Formula, Space group, Case, Method, Remark, Result
Se1 Sn1 Te1, #1, -, LDA, -, density of states N(E) averaged over approximately EF ± 0.4 eV 0.459 states/eV per atom; excess enthalpy over a mechanical mixture of P-3m1 SnSe2 and P-3m1 SnTe2 28.16 meV per atom
Co1 W3, #223, on the lattice of V3Co, r2SCAN, doubtful: two programs disagree under PBEsol, net spin moment 0.35 μB/atom
Ga1 Hf1 Pd1, #187, -, PBEsol+DMFT, -, computed band gap 0.00 eV
As1 Cu1 O4 Pb1, #2, -, PBEsol, without LO-TO splitting, highest Γ-point phonon frequency 788 1/cm
Ge1 In1, #123, -, HISS, without LO-TO splitting, highest Γ-point phonon frequency 129 1/cm
Ca1 Cd1 O2, #62, -, PBEsol, doubtful, mean high-frequency relative permittivity 5.260; static refractive index n(0) averaged over directions 2.293
Ta2Si3C4Ge, I-4m2, -4.5% biaxial strain in the (110) plane, PBEsol, -, computed band gap 0.00 eV
Be1 Cd4 S1 Se4, #160, -, PET-OMat-S (machine-learned potential), -, elastic stiffness constant C44 16.13 GPa; Poisson's ratio (Voigt–Reuss–Hill average) 0.348; polycrystalline P-wave velocity 3.747 km/s; polycrystalline shear wave velocity 1.808 km/s; θD from elastic constants 202.8 K